the orthorhombic TiPtSi<sub>2</sub> (100) surface (Pmn2<sub>1</sub>, no. 31) (5.4 Å thick) was studied in PET-MAD-S 1.6 (machine-learned potential), where its surface energy equals 1.64 J/m².

Within DFT-LDA, the orthorhombic Cd<sub>2</sub>ZnSTe<sub>2</sub> (010) surface (Imm2, no. 44) (6.5 Å thick) is found to have a surface energy of 0.44 J/m².

the rock salt CrTe (001) surface (17.2 Å thick) was studied in SevenNet-l3i5 (machine-learned potential), where its surface energy equals 0.33 J/m².

The (11-20) surface of CdHgSe2 (P3m1) (8.7 Å film) was studied in PET-OMAD-S (machine-learned potential), where its surface energy equals 0.22 J/m².

the rhombohedral KTiSe<sub>2</sub> (11-20) surface (R3m, no. 160) (3.7 Å thick) was studied in DFT (PBE) (remark: doubtful: it includes the strain energy of another functional's geometry), where its surface energy equals 0.09 J/m².

The (100) surface of SnSiO4 (Pmn21) (8.9 Å film) was studied in PBE+D3 (remark: doubtful: it includes the strain energy of another functional's geometry), where its surface energy equals 1.42 J/m².

Within DFT (PBEsol), the monoclinic ordered NiGe<sub>0.5</sub>Si<sub>0.5</sub> (001) surface (P2<sub>1</sub>/m, no. 11) (17.0 Å thick) is found to have a surface energy of 1.63 J/m².

Within EAM (force field), the orthorhombic Fe<sub>3</sub>Ni<sub>2</sub> (010) surface (Fmmm, no. 69) (3.8 Å thick) is found to have a surface energy of 1.64 J/m².